First-principles data

Task: estimate the transition-state theory on rev-vdW-DF2 with r²SCAN+rVV10's prefactor result for a Nb monomer on bare TaC(100) (remark: the same calculation in r2SCAN+rVV10 missed its lab check on barriers).
Answer: rate constant k_hop(25 °C) per path, easiest direction 1.8e+09 s⁻¹, rate constant k_hop(100 °C) per path, easiest direction 7e+09 s⁻¹, rate constant k_hop(250 °C) per path, easiest direction 3.4e+10 s⁻¹ and rate constant k_hop(400 °C) per path, easiest direction 8e+10 s⁻¹